Calculated properties

PBEsol on HSE06 geometries predicts that an O vacancy (charge +2; 1.5 Å into the amorphous SiO2 from the interface at the C face (000-1) of 4H-SiC; nearest its centre are O at 1.8 Å, Si at 2.2 Å and Si at 2.2 Å) in a stack of nitrided SiO₂/4H-SiC (polar faces) (remark: atoms' shifts narrowly missed their lab check; one small model of the interface) has an initial-state Si 2p binding-energy shift caused by the defect (one atom 3.0 Å from the defect's centre) of 1.42 eV, an initial-state O 1s binding-energy shift caused by the defect (one atom 3.0 Å from the defect's centre, the lower in value of 2 sorts there) of 1.72 eV, an initial-state O 1s binding-energy shift caused by the defect (one atom 3.0 Å from the defect's centre, the higher in value of 2 sorts there) of 1.97 eV, an initial-state N 1s binding-energy shift caused by the defect (one atom 3.0 Å from the defect's centre) of 1.05 eV, an initial-state C 1s binding-energy shift caused by the defect (one atom 3.1 Å from the defect's centre) of 1.43 eV and an initial-state Si 2p binding-energy shift caused by the defect (one atom 3.2 Å from the defect's centre) of 0.99 eV.